amorphous Ga-Zn oxide (Ga:Zn = 1:1), Zn atom (bonded to 4 O at 1.88 to 2.10 Å), defect-free, quenched sample 1 / r2SCAN with semicore states (remark: such values missed their lab check; a learned potential made the glass) / C_Q (e²qQ/h) of ⁶⁷Zn: -25.1 MHz
otherwise H-passivated Si(111) surface, reaction GeCl4(g) → GeCl3* + Cl* (dissociative adsorption) at two neighbouring top atoms (bare Si and bare Si), lateral cell area of 1.15 nm² / HSE06-D3(BJ)//r2SCAN+rVV10 (remark: r2SCAN+rVV10 missed its lab check on barriers) / activation energy with respect to the adsorbed reactant: 0.19 eV / TS energy vs. separated reactants: -0.38 eV / energy barrier of the reverse step: 3.15 eV / overall activation energy, largest rise from any state to a later one: 0.19 eV
dissociation of CrOBr3 into CrOBr2 and Br in the gas phase / ωB97M-V//ωB97X-D3(BJ) (remark: not checked against measurements; unsure, as CCSD(T) disagrees) / BDE(0 K): 1.34 eV
the reaction CF2O* → CF2* + O* on Cu(111) / RPBE//rev-vdW-DF2 (remark: not checked against measurements) / ΔE of reaction with adsorbates at infinite separation: 1.87 eV
SiHCl3 adsorbed on Si-terminated CoSi2(111) / rev-vdW-DF2 (remark: this method missed its lab check) / adsorption energy ΔE_ads (exothermic negative): -0.39 eV / formation energy E_f with respect to gaseous HCl, SiH4 and H2: -2.81 eV
monoclinic (P21/c) Hf0.5Zr0.5O2 with La on 6.25% of the cation sites, Sc on 6.25% of the cation sites and compensating vacancies on 3.12% of the O sites, stress-free, one quasi-random Hf14Zr14La2Sc2O62 cell / r2SCAN+rVV10 / average transverse effective charge Z*T of La: 4.24 e / average transverse effective charge Z*T of Hf: 5.11 e / average transverse effective charge Z*T of Zr: 5.23 e / average transverse effective charge Z*T of Sc: 3.92 e / average transverse effective charge Z*T of O: -2.60 e
solid Ti(C9H15N2)(C5H4tBu)Cl2 (C9H15N2 has SMILES CC(C)c1cc(C(C)C)[n-]n1), molecular crystal, space group C2/c, 4 formula units per primitive cell / rev-vdW-DF2 / shortest intermolecular Ti···C distance: 4.18 Å
B-substituted 3C-SiC (F-43m) at a doping level of 1.8×10²¹ atoms/cm³ (3.7% of C lattice positions), neutral dopants in a periodic supercell, undoped r2SCAN lattice parameters, without SOC / HSE06 on r2SCAN geometries (remark: not checked against measurements; its carriers are neither clearly free nor bound; the valence band edge is ill-defined) / dopant-induced shift ΔE of the lowest-lying sublevel of the minority-spin valence-band edge: -0.285 eV / spectral weight of the lowest minority-spin level formed by the splitting of the top of the valence band: 49 % / shift due to doping of the second-lowest minority-spin level arising from the splitting of the valence band maximum (VBM): 0.719 eV / host VBM character of the second-lowest VBM-derived minority-spin level: 49 %
H2S(ads) on clean Pt(111), adsorbed without dissociation, 0.94/nm² / RPBE (remark: the same calculation in r2SCAN+rVV10 missed its lab check) / adsorbate binding energy Eb (more negative = stronger binding): -0.50 eV
process e⁻ + Pt(CO)2 → Pt(CO)⁻ + CO (DEA, gas phase) / PBE0-D3(BJ)//ωB97X-D3(BJ) (remark: not checked against measurements) / thermodynamic threshold energy at 0 K: 1.05 eV
beta-SiC, point defect Br_{C}, net charge +3 per defect, number density 1 x 10^20/cm^3, scattering by free charge carriers excluded / HSE06 (partly with r2SCAN force constants) + T-matrix and Boltzmann transport (remark: the same calculation in r2SCAN missed its lab check on dopants that give free carriers; the defect's scattering is probably a little low; may not be converged in the phonon mesh; from a small supercell, whose images affect the defect strongly) / κ_lat at 300 K with boundary scattering (L = 20 nm): 29.1 W m⁻¹ K⁻¹ / κ_lat at 300 K with boundary scattering (L = 100 nm): 59.7 W m⁻¹ K⁻¹ / κ_lat at 300 K with boundary scattering (L = 1000 nm): 94.5 W m⁻¹ K⁻¹
CoCp2 adsorbed on α-quartz SiO2(0001) with 9.7 geminal silanols per nm², adsorbed without dissociation, 0.70/nm² / r2SCAN+rVV10 (remark: this method missed its lab check) / adsorbate binding energy Eb (more negative = stronger binding): -0.51 eV
tellurium-doped ZrO2, antipolar orthorhombic phase (Pbca), dopant concentration 6.25% of cation sites, fully relaxed Zr30Te2O64 supercell, one special quasi-random structure / GGA-PBEsol (remark: not checked against measurements) / relative energy (polar Pca2_1 phase = 0): -3.0 meV per formula unit
aqueous [NiCl2(H2O)4]⁺/[NiCl2(H2O)4] redox couple / LC-ωPBE-D3(BJ)/SMD//B3LYP-D4 with no outer waters and a literature proton hydration energy (remark: the same calculation in ωB97M-V/SMD missed its lab check; the method's mean absolute error on like measurements is 0.44 V; spin-contaminated) / E° vs SHE: 2.19 V
amorphous Al2O3 with 7.2 OH per nm², MoO2Cl2 adsorbed on a full inhibitor layer of butyl(dimethylamino)dimethylsilane (bound by SiMe2(nBu)(NMe2) + H* → SiC6H15* + C2H7N; 2.7 per nm²), 1.11 nm² cell, gas at 10 Pa / transition-state theory on HSE06-D3(BJ)//r2SCAN+rVV10 (remark: not checked against measurements; one patch of a glass that a learned potential made; the slab has a lower form; with estimated vibrations) / log10(equilibrium coverage) of the molecularly adsorbed species at 400 °C, as a fraction of sites and with reactions neglected: -9.2
gas-phase dissociation MoEtCl4 → MoEtCl3 + Cl / B2GP-PLYP-D3(BJ)//ωB97X-D3(BJ) (remark: not checked against measurements) / BDE(0 K): 2.27 eV
amorphous Ga2O3, O atom (bonded to 3 Ga; 3.69 Å from the defect) at an O vacancy (charge 0; the missing O was bonded to 3 Ga; nearest metals Ga at 1.6 Å, Ga at 1.6 Å, Ga at 3.0 Å, Ga at 3.1 Å and Ga at 3.8 Å) / HSE06 on r2SCAN geometries (remark: such values missed their lab check; a learned potential made the glass) / NQCC C_Q for ¹⁷O: 4.25 MHz
sinoite (Si2N2O), N_{O}-v_{O} complex, charge 0, spin 1/2, about Cs symmetry, nucleus: Si with 4 N at 1.69 to 1.73 Å, 1.69 Å from the atom with the most spin, mean of 2 alike / DD-PBE0 on HSE06 geometries / atomic spin population (Voronoi partitioning): 0.001 electrons
amorphous Si3N4, surface groups: 4.3 NH2/nm² + 4.3 NH/nm², reaction NH2* + EtSH → SEt* + NH3 (EtSH = ethanethiol), surface cell area 1.16 nm², p = 10 Pa / transition-state theory on rev-vdW-DF2//r2SCAN+rVV10 (remark: this method missed its lab check on sticking probabilities; its edge-sharing tetrahedra may be unusually reactive; one patch of a glass that a learned potential made; the slab has a lower form) / Arrhenius activation energy for reaction from the adsorbed state (250 °C): 1.08 eV / log10 of the surface reaction rate constant relative to the adsorbed state, k in s⁻¹, T = 250 °C: 1.4 / log10(k_rev/s⁻¹) at 250 °C: 0.8 / log10 of the reactive uptake coefficient at 250 °C: -10.1
Si(OEt)4 adsorbed on Ru(0001), with a quarter layer of O in hcp hollows (2×2), coverage 0.99 per nm², intact / rev-vdW-DF2 (remark: not checked against measurements) / adsorbate binding energy Eb (more negative = stronger binding): -1.21 eV
gas-phase reaction WO2F2 → WO2F + F / CCSD(T)//PBE0-D3(BJ) / bond dissociation enthalpy, ΔH_298: 578.6 kJ/mol
gas-phase dissociative ionization e⁻ + Al(dmae) → Al⁺ + dmae + 2 e⁻, dmae: 2-dimethylaminoethoxo / r2SCAN-D4//ωB97X-D3(BJ) (remark: not checked against measurements) / thermodynamic threshold energy at 0 K: 11.06 eV
palladium copper boride (Pd5Cu5B2) (F-43m, #216), r2SCAN-relaxed structure / r2SCAN+SOC + Boltzmann transport with a constant mean free path (remark: the same calculation in r2SCAN missed its lab check; may not be converged) / normal Hall coefficient at 295 K (low field, negative for n-type conduction): -2.15 ×10⁻¹⁰ m³/C
the gas-phase dissociation La(tBu)Cl2 → La(tBu)Cl + Cl / B2GP-PLYP-D3(BJ)//ωB97X-D3(BJ) (remark: not checked against measurements) / BDE(0 K): 5.38 eV
a regular Si-Si bond near the interface of SiO2 on Si(001), 1.6 Å into the Si from interface 2, at a site bonded to 1 O + 3 Si, Fermi level at the VBM of Si / HSE (remark: one site in one model; not checked against measurements) / ΔEf for charge 0 relative to the neutral site as built: 0.00 eV
the gas-phase dissociative ionization e⁻ + InCpCl2 → InCl2 + Cp⁺ + 2 e⁻ / PBE0-D3(BJ)//ωB97X-D3(BJ) (remark: not checked against measurements) / thermodynamic threshold energy at 0 K: 10.38 eV
PtAl2 (Fm-3m), (331) surface, outer planes as cut: Al/Al/Pt/Al at depths of 0.0/0.7/1.0/1.4 Å / rev-vdW-DF2 (remark: not checked against measurements; the surface reconstructs far from this termination) / E_vac − EF: 4.28 eV
gas-phase reaction [GaMe2(SH)]2 → 2 GaMe2(SH) / CCSD(T)//PBE0-D3(BJ) (remark: not checked against measurements) / reaction enthalpy for dissociation at 298 K: 121.2 kJ/mol
Ir (Fm-3m, #225), randomly distributed substitutional Al on Ir sites, c = 2.9/100 per lattice site, no phonons, direction-averaged / LDA + Kubo-Greenwood on PBEsol geometries (remark: not checked against measurements; spin-orbit coupling, which is left out, would probably raise it) / ρ0: 11.1 μΩ·cm / residual resistivity per unit defect concentration: 3.8 μΩ cm per % of sites
pair of neutral Ar and V atoms in vacuum, lowest-energy electronic state found / scalar-relativistic r2SCAN / energy of the next electron configuration found above the lowest at 2.6 Å separation: 0.19 eV / energy of the next electron configuration found above the lowest at 2.8 Å separation: 0.13 eV
Ge(110) with a monolayer of H (one on each outermost Ge atom), etch step (*Ge)(*GeH)2GeF + H2O(g) → (*Ge)(*GeH)GeF(OH) + *GeH2 (H2O breaking the Ge-Ge chain bond), 1.36 nm² slab model / r2SCAN+rVV10 / Ge-O distance at the transition state (a bond that the reaction forms): 1.91 Å / Ge-H distance at the transition state (a bond that the reaction forms): 1.78 Å / oxygen–hydrogen separation in the transition state for the bond that breaks: 1.22 Å / scissile Ge–Ge bond length in the transition-state geometry: 3.35 Å / lower bound on the magnitude of the TS imaginary frequency: 829 cm-1
aqueous Zr(OH)3-OZr(OH)3 + OH⁻ reaction (Zr–O cleavage, ZrO2 cluster model), 3 more waters included explicitly, 1 mol dm⁻³ etchant, proceeds by hydrolysis / ωB97M-V/C-PCM//B3LYP-D4 (remark: this method missed its lab check; the metal has fewer neighbors than in many solids, so may react far more easily than its film; the metal may hold too few waters; ωB97M-V's barriers on metals are below measured ones; forms with a further bridge, which can be much lower, were left out) / Gibbs free energy of activation ΔG‡ at 25 °C for the greatest climb from the reactants or any previously reached minimum: 57.7 kJ/mol / log10 of the reaction rate per bond in 1/s from the Eyring equation at 25 °C with 1 M etchant: 2.7